crystal, case, theory, remark, initial-state Bader charge of Hf (no core hole) [e], "Hf Bader charge (core-hole state, incl. hole charge) [e]", max–min spread in initial-state Hf 4f7/2 chemical shifts among like atoms [eV]
"hydroxylated monoclinic HfO2(-111), with 2.3 terminal OH and 2.3 bridging OH per nm²", "surface Hf atom (bonded to 6 O, and to Cl of the adsorbate; 1.8 Å below the adsorbate-free surface's top heavy atom; one of 3 alike) beside the adsorbed product of the step O-H* + MoCl5 → O-MoCl4* + HCl, coverage 0.76 per nm²", r2SCAN on r2SCAN+rVV10 geometries, the product may have lower forms, 2.63, 2.74, 0.10